When NiSeO4 (Pmn21) is calculated with r²SCAN+U, the average spin moment per Ni atom including induced moments is 2 μB. We ran DFT (r2SCAN) on TaVRh2 (#123) and found that its average spin moment per V atom including induced moments is 1.88 μB. When RbLiFe2Cl8 (C2/m) is calculated with r²SCAN+U+rVV10, the average spin moment per Fe atom including induced moments is 5 μB. When DyCoSn (#62) is calculated with DFT (r2SCAN), the average spin moment per Co atom including induced moments is 1.34 μB. We ran r²SCAN+U+rVV10 on InVBr3 (#62) and found that its average spin moment per V atom including induced moments is 3 μB. We ran DFT (r2SCAN) on Fe3Al9Si (P63/mmc) and found that its average spin moment per Fe atom including induced moments is 1.19 μB. When Fr3Mn2Cl8 (#12) is calculated with DFT (r2SCAN), the average spin moment per Mn atom including induced moments is 4.49 μB. When CrAsO4 (chromium arsenate) (#65) is calculated with r²SCAN+U, the average spin moment per Cr atom including induced moments is 3 μB. We ran r²SCAN+U on CoFeP2O7 (#1) and found that its average spin moment per Co atom including induced moments is 3 μB and its average spin moment per Fe atom including induced moments is 4 μB. We ran r²SCAN+U on FeHfF6 (#71) and found that its average spin moment per Fe atom including induced moments is 4 μB. When ZnMoF6 (#163) is calculated with r²SCAN+U, the average spin moment per Mo atom including induced moments is 2 μB. When BaAg(SO4)2 (P-1) is calculated with DFT (r2SCAN), the average spin moment per Ag atom including induced moments is 1 μB.